AsSeCl in P21/c by evGW0 from r2SCAN → Eg^dir (evGW₀) 3.10 eV
NaCd3O4 in Pm-3m by r2SCAN meta-GGA → atomic volume 12.5 Å3/atom